Q: What does r2SCANh give for Cd3SeTe2 in P-4m2?
A: The calculated smallest direct gap is 1.459 eV.

Q: What does DFT-PBEsol give for Si2GeSn in P3m1 ((10-10) in-plane biaxial strain of -3%)?
A: The calculated E_gap is 0.0 eV.

Q: What does DFT-PBEsol give for MgBe5S2Te4 in P3m1 (-1.5% uniaxial strain along [0001]) (remark: without LO-TO splitting)?
A: The ω_max(Γ) is 617 cm^-1.

Q: What does DFT (LDA) give for Sc3AlO in Pm-3m?
A: The frequency of the lowest Γ-point optical mode (negative values denote imaginary frequencies) is 234.6 cm^-1.

Q: What does hybrid DFT (HSE06) give for SnSi5C6 in P3m1 ((0001) in-plane biaxial strain of -0.8%)?
A: The calculated smallest direct gap is 3.360 eV.

Q: What does hybrid DFT (HSE06) give for Ba2ScAsS2O4 in I4/mmm?
A: The calculated E_gap is 2.2 eV.

Task: estimate the DFT-PBEsol result for wolframite-type ScTaO4 in P2/c.
Answer: mean atomic volume 12 Å3/atom

Q: What does DFT (r2SCAN) give for HfTaNbMo3 in Cmm2?
A: The density of states within about 0.2 eV of the Fermi energy is 0.878 states/eV per atom, the direction-averaged Drude plasma frequency is 6.860 eV and the orientationally averaged ρλ figure of merit is 6.826 10⁻¹⁶ Ω m².